DFT results

Q: What does HSE06 (partly with r²SCAN force constants) + T-matrix and Boltzmann transport give for an interstitial Li atom in beta-Ga2O3 (charge +1, no free-carrier scattering, 1e20 defects/cm³) (remark: the same calculation in r2SCAN missed its lab check on dopants that give free carriers; the defect's scattering is probably a little low; the longest shear waves are probably too slow)?
A: The mean defect-induced phonon scattering rate at 1 THz is 0.22 ns⁻¹.

Q: What does PBEsol (partly with r²SCAN force constants) + T-matrix and Boltzmann transport give for a F substitutional on C in 4H-SiC (4H polytype, hexagonal (h) C site, charge -1, F relaxed off the site, no free-carrier scattering, 1e20 defects/cm³) (remark: the same calculation in r2SCAN missed its lab check on dopants that give free carriers; the defect's scattering is probably a little low; from a small supercell, whose images affect the defect strongly)?
A: The mean defect-induced phonon scattering rate at 2 THz is 1.0 ns⁻¹, the mean defect-induced phonon scattering rate at 3 THz is 8.1 ns⁻¹, the mean defect-induced phonon scattering rate at 4 THz is 110 ns⁻¹, the mean defect-induced phonon scattering rate at 6 THz is 180 ns⁻¹, the mean defect-induced phonon scattering rate at 8 THz is 170 ns⁻¹ and the mean defect-induced phonon scattering rate at 12 THz is 120 ns⁻¹.

Task: estimate the PBEsol (partly with r²SCAN force constants) + T-matrix and Boltzmann transport result for an interstitial Fe atom in diamond (C) (charge -1, 1 unpaired electron, no free-carrier scattering, 1e20 defects/cm³) (remark: the same calculation in r2SCAN missed its lab check on dopants that give free carriers; leaves out scattering by the defect's spin or reorientation; rough, as its spin state depends on the k-points; sensitive to a small gap between the defect's levels).
Answer: mean defect-induced phonon scattering rate at 4 THz 39 ns⁻¹, mean defect-induced phonon scattering rate at 6 THz 120 ns⁻¹, mean defect-induced phonon scattering rate at 8 THz 220 ns⁻¹, mean defect-induced phonon scattering rate at 12 THz 320 ns⁻¹, mean defect-induced phonon scattering rate at 16 THz 250 ns⁻¹ and mean defect-induced phonon scattering rate at 24 THz 210 ns⁻¹

Task: estimate the PBEsol (partly with r²SCAN force constants) + T-matrix and Boltzmann transport result for a P substitutional on N in α-GaN (neutral, 1e20 defects/cm³) (remark: the same calculation in r2SCAN missed its lab check).
Answer: mean defect-induced phonon scattering rate at 1 THz 0.031 ns⁻¹, mean defect-induced phonon scattering rate at 1.5 THz 0.18 ns⁻¹, mean defect-induced phonon scattering rate at 2 THz 0.76 ns⁻¹, mean defect-induced phonon scattering rate at 3 THz 10 ns⁻¹, mean defect-induced phonon scattering rate at 4 THz 75 ns⁻¹ and mean defect-induced phonon scattering rate at 6 THz 40 ns⁻¹

Q: What does r²SCAN + T-matrix and Boltzmann transport give for a vanadium substitutional on Ge in zinc blende Ge0.5Si0.5 (ordered model, charge -1, 2 unpaired electrons, no free-carrier scattering, 1e20 defects/cm³) (remark: this method missed its lab check on dopants that give free carriers; leaves out scattering by the defect's spin or reorientation; the real, disordered material conducts heat much less well)?
A: The mean defect-induced phonon scattering rate at 0.5 THz is 0.031 ns⁻¹, the mean defect-induced phonon scattering rate at 1 THz is 0.53 ns⁻¹, the mean defect-induced phonon scattering rate at 1.5 THz is 3.2 ns⁻¹, the mean defect-induced phonon scattering rate at 2 THz is 15 ns⁻¹, the mean defect-induced phonon scattering rate at 3 THz is 94 ns⁻¹ and the mean defect-induced phonon scattering rate at 4 THz is 52 ns⁻¹.

Q: What does HSE06 (partly with r²SCAN force constants) + T-matrix and Boltzmann transport give for a Be substitutional on Zn in ZnInGaO4 (R3m) (ordered model, neutral, 1e20 defects/cm³) (remark: the same calculation in r2SCAN missed its lab check; the real, disordered material conducts heat much less well)?
A: The mean defect-induced phonon scattering rate at 0.5 THz is 0.015 ns⁻¹, the mean defect-induced phonon scattering rate at 1 THz is 0.19 ns⁻¹, the mean defect-induced phonon scattering rate at 1.5 THz is 0.85 ns⁻¹, the mean defect-induced phonon scattering rate at 2 THz is 2.1 ns⁻¹, the mean defect-induced phonon scattering rate at 3 THz is 36 ns⁻¹ and the mean defect-induced phonon scattering rate at 4 THz is 48 ns⁻¹.

Q: What does HSE06 (partly with r²SCAN force constants) + T-matrix and Boltzmann transport give for Y on a lattice site in diamond cubic Si (charge -1, Y relaxed off the site, no free-carrier scattering, 1e20 defects/cm³) (remark: the same calculation in r2SCAN missed its lab check on dopants that give free carriers; from a small supercell, whose images affect the defect strongly; rough, as an atom is too loosely held to be harmonic)?
A: The mean defect-induced phonon scattering rate at 1 THz is 57 ns⁻¹, the mean defect-induced phonon scattering rate at 1.5 THz is 9.8 ns⁻¹, the mean defect-induced phonon scattering rate at 2 THz is 16 ns⁻¹, the mean defect-induced phonon scattering rate at 3 THz is 190 ns⁻¹, the mean defect-induced phonon scattering rate at 4 THz is 230 ns⁻¹ and the mean defect-induced phonon scattering rate at 6 THz is 180 ns⁻¹.

Task: estimate the PBEsol (partly with r²SCAN force constants) + T-matrix and Boltzmann transport result for a vacancy on As's site in zinc blende GaAs (F-43m) (charge +1, no free-carrier scattering, 1e20 defects/cm³) (remark: the same calculation in r2SCAN missed its lab check on dopants that give free carriers; the defect's scattering is probably a little low; a lower structure may have been missed; this charge state may not be the stable one).
Answer: mean defect-induced phonon scattering rate at 0.5 THz 0.28 ns⁻¹, mean defect-induced phonon scattering rate at 1 THz 9.5 ns⁻¹, mean defect-induced phonon scattering rate at 1.5 THz 140 ns⁻¹, mean defect-induced phonon scattering rate at 2 THz 69 ns⁻¹, mean defect-induced phonon scattering rate at 3 THz 84 ns⁻¹ and mean defect-induced phonon scattering rate at 4 THz 74 ns⁻¹

Q: What does HSE06 (partly with r²SCAN force constants) + T-matrix and Boltzmann transport give for P on O's site in MgO (Fm-3m) (neutral, 1 unpaired electron, 1e20 defects/cm³) (remark: the same calculation in r2SCAN missed its lab check; leaves out scattering by the defect's spin or reorientation; the change in the bonds probably reaches beyond the atoms calculated)?
A: The mean defect-induced phonon scattering rate at 2 THz is 1.9 ns⁻¹, the mean defect-induced phonon scattering rate at 3 THz is 13 ns⁻¹, the mean defect-induced phonon scattering rate at 4 THz is 63 ns⁻¹, the mean defect-induced phonon scattering rate at 6 THz is 360 ns⁻¹, the mean defect-induced phonon scattering rate at 8 THz is 210 ns⁻¹ and the mean defect-induced phonon scattering rate at 12 THz is 250 ns⁻¹.

Q: What does HSE06 (partly with r²SCAN force constants) + T-matrix and Boltzmann transport give for As on O's site in wurtzite ZnO (P63mc) (neutral, 1 unpaired electron, 1e20 defects/cm³) (remark: the same calculation in r2SCAN missed its lab check; leaves out scattering by the defect's spin or reorientation)?
A: The mean defect-induced phonon scattering rate at 1.5 THz is 58 ns⁻¹, the mean defect-induced phonon scattering rate at 2 THz is 220 ns⁻¹, the mean defect-induced phonon scattering rate at 3 THz is 83 ns⁻¹ and the mean defect-induced phonon scattering rate at 4 THz is 77 ns⁻¹.

Task: estimate the r²SCAN + T-matrix and Boltzmann transport result for a P substitutional on Sb in AlSb (F-43m) (neutral, 1e20 defects/cm³) (remark: this method missed its lab check).
Answer: mean defect-induced phonon scattering rate at 0.5 THz 0.042 ns⁻¹, mean defect-induced phonon scattering rate at 1 THz 0.74 ns⁻¹, mean defect-induced phonon scattering rate at 1.5 THz 5.7 ns⁻¹, mean defect-induced phonon scattering rate at 2 THz 26 ns⁻¹ and mean defect-induced phonon scattering rate at 3 THz 88 ns⁻¹

Task: estimate the HSE06 (partly with r²SCAN force constants) + T-matrix and Boltzmann transport result for a Fe substitutional on Al in zinc blende AlAs (charge -1, 4 unpaired electrons, no free-carrier scattering, 1e20 defects/cm³) (remark: the same calculation in r2SCAN missed its lab check on dopants that give free carriers; the defect's scattering is probably a little low; leaves out scattering by the defect's spin or reorientation).
Answer: mean defect-induced phonon scattering rate at 0.5 THz 0.014 ns⁻¹, mean defect-induced phonon scattering rate at 1 THz 0.27 ns⁻¹, mean defect-induced phonon scattering rate at 1.5 THz 2.3 ns⁻¹, mean defect-induced phonon scattering rate at 2 THz 43 ns⁻¹, mean defect-induced phonon scattering rate at 3 THz 58 ns⁻¹ and mean defect-induced phonon scattering rate at 4 THz 42 ns⁻¹

Task: estimate the PBEsol (partly with r²SCAN force constants) + T-matrix and Boltzmann transport result for a vacancy on Zr's site in monoclinic ZrO2 (P2_1/c) (charge -4, no free-carrier scattering, 1e20 defects/cm³) (remark: the same calculation in r2SCAN missed its lab check on dopants that give free carriers; the defect's scattering is probably a little low; the change in the bonds probably reaches beyond the atoms calculated; the host's anharmonic force constants fit less well than usual; a lower structure may have been missed; this charge state may not be the stable one).
Answer: mean defect-induced phonon scattering rate at 1.5 THz 36 ns⁻¹, mean defect-induced phonon scattering rate at 2 THz 140 ns⁻¹, mean defect-induced phonon scattering rate at 3 THz 240 ns⁻¹, mean defect-induced phonon scattering rate at 4 THz 200 ns⁻¹, mean defect-induced phonon scattering rate at 6 THz 220 ns⁻¹ and mean defect-induced phonon scattering rate at 8 THz 220 ns⁻¹

Q: What does r²SCAN + T-matrix and Boltzmann transport give for As on Al's site in alpha-Al2O3 (R-3c) (charge -2, As relaxed off the site, no free-carrier scattering, 1e20 defects/cm³) (remark: this method missed its lab check on dopants that give free carriers; the defect's scattering is probably a little low)?
A: The mean defect-induced phonon scattering rate at 2 THz is 2.6 ns⁻¹, the mean defect-induced phonon scattering rate at 3 THz is 17 ns⁻¹, the mean defect-induced phonon scattering rate at 4 THz is 190 ns⁻¹, the mean defect-induced phonon scattering rate at 6 THz is 350 ns⁻¹, the mean defect-induced phonon scattering rate at 8 THz is 230 ns⁻¹ and the mean defect-induced phonon scattering rate at 12 THz is 260 ns⁻¹.

Task: estimate the r²SCAN + T-matrix and Boltzmann transport result for In on Al's site in wurtzite AlN (P63mc) (neutral, 1e20 defects/cm³) (remark: this method missed its lab check).
Answer: mean defect-induced phonon scattering rate at 2 THz 2.4 ns⁻¹, mean defect-induced phonon scattering rate at 3 THz 41 ns⁻¹, mean defect-induced phonon scattering rate at 4 THz 520 ns⁻¹, mean defect-induced phonon scattering rate at 6 THz 82 ns⁻¹, mean defect-induced phonon scattering rate at 8 THz 69 ns⁻¹ and mean defect-induced phonon scattering rate at 12 THz 74 ns⁻¹

Task: estimate the PBEsol (partly with r²SCAN force constants) + T-matrix and Boltzmann transport result for a Si substitutional on In in zinc blende InAs (charge +1, no free-carrier scattering, 1e20 defects/cm³) (remark: the same calculation in r2SCAN missed its lab check on dopants that give free carriers; the defect's scattering is probably a little low; the host's gap nearly or wholly closes in this functional).
Answer: mean defect-induced phonon scattering rate at 0.5 THz 0.079 ns⁻¹, mean defect-induced phonon scattering rate at 1 THz 2.7 ns⁻¹, mean defect-induced phonon scattering rate at 1.5 THz 32 ns⁻¹ and mean defect-induced phonon scattering rate at 2 THz 59 ns⁻¹

Q: What does r²SCAN + T-matrix and Boltzmann transport give for C on B's site in cubic BAs (F-43m) (charge +1, no free-carrier scattering, 1e20 defects/cm³) (remark: this method missed its lab check on dopants that give free carriers)?
A: The mean defect-induced phonon scattering rate at 1.5 THz is 0.0048 ns⁻¹, the mean defect-induced phonon scattering rate at 2 THz is 0.019 ns⁻¹, the mean defect-induced phonon scattering rate at 3 THz is 0.14 ns⁻¹, the mean defect-induced phonon scattering rate at 4 THz is 0.81 ns⁻¹, the mean defect-induced phonon scattering rate at 6 THz is 6.1 ns⁻¹ and the mean defect-induced phonon scattering rate at 8 THz is 6.7 ns⁻¹.

Task: estimate the HSE06 (partly with r²SCAN force constants) + T-matrix and Boltzmann transport result for an interstitial Mg atom in zinc blende GaP (F-43m) (charge +2, no free-carrier scattering, 1e20 defects/cm³) (remark: the same calculation in r2SCAN missed its lab check on dopants that give free carriers; the defect's scattering is probably a little low).
Answer: mean defect-induced phonon scattering rate at 0.5 THz 0.0033 ns⁻¹, mean defect-induced phonon scattering rate at 1 THz 0.073 ns⁻¹, mean defect-induced phonon scattering rate at 1.5 THz 0.61 ns⁻¹, mean defect-induced phonon scattering rate at 2 THz 3.8 ns⁻¹ and mean defect-induced phonon scattering rate at 3 THz 60 ns⁻¹

Q: What does HSE06 (partly with r²SCAN force constants) + T-matrix and Boltzmann transport give for a Ni substitutional on B in cubic BN (neutral, 3 unpaired electrons, 1e20 defects/cm³) (remark: the same calculation in r2SCAN missed its lab check; leaves out scattering by the defect's spin or reorientation; from a small supercell, whose images affect the defect strongly)?
A: The mean defect-induced phonon scattering rate at 3 THz is 0.53 ns⁻¹, the mean defect-induced phonon scattering rate at 4 THz is 2.4 ns⁻¹, the mean defect-induced phonon scattering rate at 6 THz is 57 ns⁻¹, the mean defect-induced phonon scattering rate at 8 THz is 490 ns⁻¹, the mean defect-induced phonon scattering rate at 12 THz is 72 ns⁻¹ and the mean defect-induced phonon scattering rate at 16 THz is 93 ns⁻¹.

Task: estimate the r²SCAN + T-matrix and Boltzmann transport result for a Sn substitutional on Ge in argutite (GeO2) (neutral, 1e20 defects/cm³) (remark: this method missed its lab check).
Answer: mean defect-induced phonon scattering rate at 1.5 THz 0.18 ns⁻¹, mean defect-induced phonon scattering rate at 2 THz 0.60 ns⁻¹, mean defect-induced phonon scattering rate at 3 THz 5.8 ns⁻¹, mean defect-induced phonon scattering rate at 4 THz 73 ns⁻¹, mean defect-induced phonon scattering rate at 6 THz 40 ns⁻¹ and mean defect-induced phonon scattering rate at 8 THz 39 ns⁻¹

Task: estimate the r²SCAN + T-matrix and Boltzmann transport result for a Sb substitutional on B in zinc blende BP (charge +2, no free-carrier scattering, 1e20 defects/cm³) (remark: this method missed its lab check on dopants that give free carriers).
Answer: mean defect-induced phonon scattering rate at 1.5 THz 0.61 ns⁻¹, mean defect-induced phonon scattering rate at 2 THz 2.6 ns⁻¹, mean defect-induced phonon scattering rate at 3 THz 44 ns⁻¹, mean defect-induced phonon scattering rate at 4 THz 690 ns⁻¹, mean defect-induced phonon scattering rate at 6 THz 66 ns⁻¹ and mean defect-induced phonon scattering rate at 8 THz 110 ns⁻¹

Q: What does HSE06 (partly with r²SCAN force constants) + T-matrix and Boltzmann transport give for a C substitutional on P in B3 AlP (charge -1, no free-carrier scattering, 1e20 defects/cm³) (remark: the same calculation in r2SCAN missed its lab check on dopants that give free carriers; the defect's scattering is probably a little low)?
A: The mean defect-induced phonon scattering rate at 1 THz is 0.035 ns⁻¹, the mean defect-induced phonon scattering rate at 1.5 THz is 0.22 ns⁻¹, the mean defect-induced phonon scattering rate at 2 THz is 0.87 ns⁻¹, the mean defect-induced phonon scattering rate at 3 THz is 7.2 ns⁻¹, the mean defect-induced phonon scattering rate at 4 THz is 36 ns⁻¹ and the mean defect-induced phonon scattering rate at 6 THz is 130 ns⁻¹.

Q: What does r²SCAN + T-matrix and Boltzmann transport give for a H substitutional on O in monoclinic HfO2 (threefold O site, charge -1, H relaxed off the site, no free-carrier scattering, 1e20 defects/cm³) (remark: this method missed its lab check on dopants that give free carriers; the defect's scattering is probably a little low; the change in the bonds probably reaches beyond the atoms calculated; the host's anharmonic force constants fit less well than usual)?
A: The mean defect-induced phonon scattering rate at 1.5 THz is 9.5 ns⁻¹, the mean defect-induced phonon scattering rate at 2 THz is 60 ns⁻¹, the mean defect-induced phonon scattering rate at 3 THz is 85 ns⁻¹, the mean defect-induced phonon scattering rate at 4 THz is 71 ns⁻¹, the mean defect-induced phonon scattering rate at 6 THz is 73 ns⁻¹ and the mean defect-induced phonon scattering rate at 8 THz is 89 ns⁻¹.

Task: estimate the r²SCAN + T-matrix and Boltzmann transport result for interstitial H in diamond-cubic Ge (Fd-3m) (charge -1, no free-carrier scattering, 1e20 defects/cm³) (remark: this method missed its lab check on dopants that give free carriers).
Answer: mean defect-induced phonon scattering rate at 0.5 THz 0.019 ns⁻¹, mean defect-induced phonon scattering rate at 1 THz 0.38 ns⁻¹, mean defect-induced phonon scattering rate at 1.5 THz 4.4 ns⁻¹, mean defect-induced phonon scattering rate at 2 THz 42 ns⁻¹, mean defect-induced phonon scattering rate at 3 THz 25 ns⁻¹ and mean defect-induced phonon scattering rate at 4 THz 15 ns⁻¹